Crystal; System; Method; Remark; Result
gaseous SeHCl; name: chlorohydridoselenium; G0W0@ωB97X-D3(BJ)//ωB97X-D3(BJ); not checked against measurements; "negative of the energy of occupied level 6 relative to vacuum, counted from the highest, degenerate levels grouped 22.2 eV; negative of the energy of occupied level 7 relative to vacuum, counted from the highest, degenerate levels grouped 26.3 eV"
clean monoclinic HfO2(-111) surface; F atom (bonded to Hf of the surface) of reacted SF4 (split into F3S (on Hf and O) and F (on Hf)), θ = 0.76 nm⁻²; r2SCAN on r2SCAN+rVV10 geometries; other products may be lower; "ground-state q_Bader(F) -0.71 e; Bader atomic charge q(F) in the core-hole final state, hole charge counted 0.03 e; increase in the adsorbate's Bader electron population with the core hole (an overestimate of the charge transfer) 0.23"